DFT-HSE06 gives BaAlCuAs2 (I-4m2) an elastic stiffness coefficient c33 of 106.0 GPa, an elastic stiffness coefficient c44 of 21.57 GPa, a Poisson's ratio (Hill) of 0.282, a speed of sound (longitudinal, polycrystalline) of 4.208 km/s, an aggregate shear-wave velocity VS of 2.317 km/s and a Debye temperature from elastic constants of 273.5 K.

DFT-PBEsol predicts that D03 Cu3Al ((111)-plane biaxial strain: -1%) has an average volume per atom of 11.8 Å³ per atom.